First-principles data

- Hg2Mg3Se5 [No. 119]: DFT (PBEsol) (remark: without LO-TO splitting) highest optical phonon frequency at Γ 309 cm-1
- PbSnSeTe [No. 186]: rVV10 (remark: without LO-TO splitting) highest optical phonon frequency at Γ 175 cm-1
- LiIrSe2 [R-3m], on the lattice of LiIrS2: r2SCAN+D3(BJ) (remark: without LO-TO splitting) highest optical phonon frequency at Γ 302 cm-1
- Al4SrS7 [No. 15], -1% uniaxial deformation along [010]: DFT (PBEsol) (remark: without LO-TO splitting) highest optical phonon frequency at Γ 519 cm-1
- GaBAsSb [No. 156]: DFT (PBEsol) (remark: without LO-TO splitting) highest optical phonon frequency at Γ 621 cm-1
- Sn4CuPd2 [No. 166], at 1 gigapascals: r2SCAN meta-GGA (remark: without LO-TO splitting) highest optical phonon frequency at Γ 219 cm-1
- AgC2N3 [No. 62], under biaxial strain of +1% in the (001) plane: r2SCAN meta-GGA (remark: without LO-TO splitting) highest optical phonon frequency at Γ 2352 cm-1
- GaBP2 [No. 156], under biaxial strain of -3% in the (0001) plane: r2SCAN meta-GGA (remark: without LO-TO splitting) highest optical phonon frequency at Γ 753 cm-1
- In4MgAgLa [No. 123]: HSE12s (remark: without LO-TO splitting) highest optical phonon frequency at Γ 195 cm-1
- Al3In2P5 [No. 119], at 3 gigapascals: r2SCAN meta-GGA (remark: without LO-TO splitting) highest optical phonon frequency at Γ 468 cm-1
- Ba3SrN4Br2 [P1], on the lattice of Ba3SrN4I2: DFT (PBEsol) (remark: without LO-TO splitting) highest optical phonon frequency at Γ 1282 cm-1
- Al5P2As3 [No. 119], under biaxial strain of -2% in the (110) plane: r2SCAN meta-GGA (remark: without LO-TO splitting) highest optical phonon frequency at Γ 457 cm-1
- AuAg3La2Si4 [No. 21], at 1.5 gigapascals: DFT (PBEsol) (remark: without LO-TO splitting) highest optical phonon frequency at Γ 438 cm-1
- ZnAl4As4S [R3m], +2.4% biaxial strain in the (0001) plane, other dimensions held: DFT (PBEsol) (remark: without LO-TO splitting) highest optical phonon frequency at Γ 427 cm-1
- InScNa2I6 [No. 146]: DFT (PBEsol) (remark: without LO-TO splitting) highest optical phonon frequency at Γ 198 cm-1
- AuIrTa [No. 44]: HSE06 hybrid DFT (remark: without LO-TO splitting) highest optical phonon frequency at Γ 178 cm-1